Co2Fe (C2/m), (0 0 1) face, 11.9 Å film by DFT (PBEsol) -> work function Φ 4.35 eV
Pt2Co5 (C2/m), (0 0 1) face, 17.1 Å film by N12 -> work function Φ 4.30 eV
Co5FeZr6 (Cmmm), (0 1 0) face, 20.0 Å film by hybrid DFT (HSE06) -> work function Φ 3.89 eV
Rh3TaTi2 (P4/mmm), (1 1 0) face, 4.1 Å film by DFT (r2SCAN) -> work function Φ 4.24 eV